| Formula | Symmetry | Case | Method | Remark | Result | measured |
|---|---|---|---|---|---|---|
| TeS2 | R-3m | +3.6% uniaxial strain along [11-20], other dimensions held | r2SCAN+D3(BJ) | - | energy relative to the unstrained cell 9.268 meV/atom; uniaxial stress, positive in tension 3.288 GPa | - |
| TiW2C2 | Immm | - | HSE06 hybrid DFT | without LO-TO splitting | top optical phonon 735 cm⁻¹ | - |
| trigonal Be2SrAs2 | P-3m1, no. 164 | - | HSE12 | - | mean electron mass 0.37 electron masses | - |
| B-type Sc2O3 | - | +1.5% uniaxial deformation along [001] | WC | - | calculated band gap 3.48 eV | unstrained Sc2O3 (bixbyite, Ia-3): band gap 6.3 eV |